Task: estimate the HSE result for Ca2LaAg2Al7 (R-3m).
Answer: calculated E_gap 0.00 eV

Q: What does mBJ give for trigonal Mg3Cd3Se5Te (P3m1, #156)?
A: The calculated E_gap is 1.68 eV.

Task: estimate the N12-SX result for monoclinic ordered Sr2CaSn0.5Ge0.5Te4 (C2/m, #12).
Answer: calculated E_gap 2.22 eV

Task: estimate the optB88-vdW result for monoclinic ordered Ba0.5Sr0.5In2O4 (Pm, #6) (at 12 GPa).
Answer: calculated E_gap 2.37 eV

Task: estimate the evGW0@r2SCAN result for monoclinic HfAl2F8 (C2/m, #12).
Answer: calculated E_gap 6.73 eV

Q: What does PBEsol+D3 give for Se (C2/c) (at 4 GPa)?
A: The calculated E_gap is 0.26 eV.
Experimentally, Se (grey (trigonal), P3121) at ambient pressure has a band gap of 1.8 eV.

Task: estimate the HSE03 result for La2TbAg (P4/mmm).
Answer: calculated E_gap 0.00 eV

Q: What does HSE give for monoclinic Te2SeSO8 (Cm, #8) (-0.8% uniaxial deformation along [100])?
A: The calculated E_gap is 4.21 eV.

Task: estimate the GW (G₀W₀@r2SCAN) result for C6Br6 (P21/c) (on the lattice of C6I6).
Answer: calculated E_gap 5.29 eV

Task: estimate the r²SCAN result for Magnéli phase V9O17 (-0.75% isotropic strain within the (001) plane) (remark: doubtful: the cells may differ in a second way, such as a distortion that only some of them made, so their differences needn't come from the stated change).
Answer: calculated E_gap 0.00 eV

Q: What does HSE give for monoclinic Cu2In5 (C2/m, #12)?
A: The calculated E_gap is 0.00 eV.

Q: What does HSE06+D3(BJ) give for hexagonal tin disulfide (P-6m2, #187) (fixed MoS2 cell)?
A: The calculated E_gap is 0.00 eV.
Experimentally, unstrained SnS2 (berndtite, P-3m1) has a band gap of 2.1 eV.

Q: What does LDA give for Hf4AuCu2Ga (R-3m)?
A: The calculated E_gap is 0.00 eV.

Q: What does HSE12 give for tetragonal PdCu2Al3 (P4/mmm, #123) ((001) biaxial strain, ε_∥ = +1.6%, ε_⊥ = 0)?
A: The calculated E_gap is 0.00 eV.

Task: estimate the r²SCAN result for monoclinic ordered W0.6Mo0.4N (Cm, #8) ((001) biaxial strain, ε_∥ = +1%, ε_⊥ = 0).
Answer: calculated E_gap 0.00 eV

Task: estimate the GGA-PBEsol result for rhombohedral Ti3GaVSe8 (R3m, #160).
Answer: calculated E_gap 0.00 eV

Task: estimate the B1WC result for C8H12S4 (P-1) (at 1.5 GPa).
Answer: calculated E_gap 2.58 eV

Q: What does rVV10 give for triclinic C10H12O8 (P-1, #2)?
A: The calculated E_gap is 2.88 eV.

Task: estimate the r²SCAN result for rhombohedral Co2FeNiS6 (R3, #146).
Answer: calculated E_gap 0.00 eV

Task: estimate the M06-HF result for Al4CO4 (Cmc21) (+1% biaxial strain in the (001) plane).
Answer: calculated E_gap 10.21 eV

Task: estimate the TM result for orthorhombic HfMoO5 (Amm2, #38) (at 2 GPa).
Answer: calculated E_gap 0.00 eV

Task: estimate the HSE result for KClF6 (R-3m) (-0.8% biaxial strain in the (11-20) plane).
Answer: calculated E_gap 4.44 eV

Task: estimate the HSE result for tetragonal Tl3SeO4F (I4/mcm, #140).
Answer: calculated E_gap 4.26 eV

Q: What does vdW-DF3-opt2 give for rhombohedral Zr2Au2C (R-3m, #166) (fixed Ti2Au2C cell)?
A: The calculated E_gap is 0.00 eV.